With HSE06 on r2SCAN+rVV10 geometries, we obtain for wurtzite AlN with Mg on 16.7% of the cation sites and Zr on 16.7% of the cation sites ((0001) film at 0% biaxial strain, one quasi-random Al32Mg8Zr8N48 cell, uniform polarization reversal through the layered hexagonal structure) a theoretical band gap Eg (at the transition state) of 1.66 eV.
With HSE06 on r2SCAN geometries, we obtain for cubic SrTiO3 (Pm-3m) with Ta on 12.5% of the Ti sites (2.1×10²¹ cm⁻³) (periodic array of neutral dopants, at the undoped r2SCAN lattice, no spin-orbit coupling) (remark: not checked against measurements; forms that distort the whole host were lower) a second-lowest majority-spin Ta d conduction-band level, mean energy above the VBM of 6.75 eV, a bottom of the second-lowest majority-spin Ta d level in the conduction band above the valence band edge of 6.74 eV, a maximum energy of the second-lowest majority-spin Ta d level within the conduction band above the VBM of 6.76 eV, a filling of the second-lowest majority-spin Ta d level in the conduction band of 0.0 % and a share on Ta of the second-lowest majority-spin Ta d level in the conduction band of 49 %.
Calculations on an O atom (bonded to 1 Ga and 3 Zn; 3.10 Å from the defect) at an O vacancy with one H 3.8 Å away (charge -1; as H on metal; the missing O was bonded to 2 Ga and 1 Zn; the metals nearest to the vacant site are Zn at 1.7 Å, Ga at 1.8 Å, Zn at 2.1 Å, Zn at 2.4 Å and Zn at 2.8 Å) in amorphous Ga-Zn oxide (Ga:Zn = 1:2) with LAK on r2SCAN geometries (remark: such values missed their lab check; a learned potential made the glass; metals trap two of the electrons, and in HSE06 such forms are almost never as stable as charge +1) yield a nuclear quadrupole coupling constant C_Q of ¹⁷O of 1.77 MHz.
With r2SCAN+rVV10, we obtain for the band of the O-H stretch of weakly hydrogen-bonded OH bonded to Si (the lower in wavenumber of 2 such; 2 modes per cell) at the reacting site before the step O-H* + SiMe3(NC4H8) → O-SiMe2(NC4H8)* + CH4 on low-cristobalite SiO₂(101) (single-silanol coverage: 4.9 nm⁻²) (1.6 nm² cell) (remark: such values missed their lab check in r2SCAN+rVV10) an intensity-weighted mean harmonic frequency of 3697 cm⁻¹ and a harmonic wavenumber after deuteration (H → D) of 2693 cm⁻¹.